Simulation summary

| Crystal | Symmetry | Theory | Remark | ΔHf [eV per atom] |
|---|---|---|---|---|
| MnIr | Cmmm, #65 | optB86b-vdW | not the ground state; doubtful: it includes the strain energy of another functional's geometry | -0.13 |